Simulation summary

Formula; Symmetry; Theory; Longitudinal speed of sound in a polycrystal [km/s]; Transverse speed of sound in a polycrystal [km/s]; Elastic Debye temperature [K]
V3CuAg; Cmcm, No. 63; GGA-PBEsol; 5.574; 2.648; 373.0